DFT results

Q: What does r2SCAN+D3(BJ) give for Hf3PtSe8 (space group P1) (-2% biaxial strain in the (001) plane)?
A: The strain-induced change in total energy is 5.636 meV atom⁻¹ and the average in-plane stress (tensile positive) is -1.837 GPa.

Task: estimate the PET-MAD-S 1.6 (machine-learned potential) result for famatinite Cu3SbS4 (space group I-42m) (+0.8% uniaxial strain along [110]).
Answer: strain-induced change in total energy 0.289 meV atom⁻¹ and σ_uniaxial (tensile > 0) 0.613 GPa